According to DFT-r2SCAN, a film with its surfaces parallel to the (110) planes of Zr₂TaFe intermetallic (thickness ≈ 9 Å, Mn substituted for the outermost Fe) has a density of states within about 0.2 eV of the Fermi level of 0.928 states/eV per atom.
According to DFT-r2SCAN, the (101̄1) face of zirconium manganese germanide ZrMn₆Ge₆ (#191) (d_slab = 7.7 Å) has a density of states within about 0.2 eV of the Fermi level of 0.571 states/eV per atom, a spin polarisation near the Fermi level of 5.34 % and a largest spin moment on one atom of 3.606 μB.